First-principles data

| Formula | Case | Theory | Remark | Energy relative to 0.5 anatase TiO2 + 0.5 rutile SnO2 [meV per formula unit] |
|---|---|---|---|---|
| coherent periodic TiO2/SnO2 multilayer in the anatase structure with (001)-oriented layers | period of 1 + 1 cation planes, relaxed to zero stress | r2SCAN+rVV10 | not checked against measurements | 276.1 |